First-principles data

According to HSE06, Pd₅Sn₇ [#107] (-4.5% uniaxial deformation along [100]) has a V/N of 20.7 A^3/atom.
According to r2SCAN, AlSbAs₂ [#8] has a V/N of 22.6 A^3/atom.
At the SevenNet-0 (machine-learned potential) level, TaRhNi4 [F-43m] (+1.5% biaxial strain in the (001) plane) shows a V/N of 12.4 A^3/atom.
According to HSE06, La₂Ag₅PtAl₄ [#65] has a V/N of 20.2 A^3/atom.
According to AM05, BeGeSb₂ [#122] has a V/N of 25.2 A^3/atom.
According to PBEsol, Mg₂Hg₃Se₃Te₂ [#160] has a V/N of 30.1 A^3/atom.
According to r2SCAN+SOC, Rb₃TlCl₄ [#139] (-3% biaxial strain parallel to (100)) has a V/N of 33.5 A^3/atom.
According to GAM, Y2PdTe [R-3m] has a V/N of 28.2 A^3/atom.